DFT results

Compound  Case  Functional  Remark  Result
Hf in place of one Ni atom 1.6 Å below the Ni/Si-terminated NiSi(010) surface  axes b < a < c, Hf relaxes off the site  rev-vdW-DF2  metastable, as a structure with a displaced host atom lies lower  height of Hf above the clean surface's top atoms -0.97 Å; displacement of Hf from the lattice site 0.81 Å; distance from Hf to the nearest Si 2.60 Å; distance from Hf to the nearest Ni 2.60 Å; Bader charge of Hf 1.31 e; largest displacement of a host atom 1.08 Å
tetragonal MoSi₂(110) surface (Mo/Si-terminated) containing one Hf-on-Mo point defect 2.3 Å deep  -  rev-vdW-DF2  -  height of Hf above the clean surface's top atoms -2.16 Å; displacement of Hf from the lattice site 0.15 Å; distance from Hf to the nearest Si 2.67 Å; distance from Hf to the nearest Mo 3.07 Å; Bader charge of Hf 1.18 e; largest displacement of a host atom 0.25 Å